DFT results

CaMnOS (Pnma) by r2SCAN meta-GGA => number of electrons in occupied 3d states per Mn atom 5.3, centre of gravity of the occupied Mn 3d states with respect to the top of the valence band -1.96 eV, number of electrons in occupied 2p states per O atom 5.3, centre of gravity of the occupied O 2p states with respect to the top of the valence band -3.54 eV, number of electrons in occupied 3p states per S atom 5.3, centre of gravity of the occupied S 3p states with respect to the top of the valence band -2.75 eV
Sr4RhZn3 (Pmm2) by r2SCAN meta-GGA => number of electrons in occupied 4d states per Rh atom 9.1, rhodium 4d band centre (filled states only, Fermi level at zero) -1.68 eV, number of electrons in occupied 3d states per Zn atom 10, zinc 3d band centre (filled states only, Fermi level at zero) -7.28 eV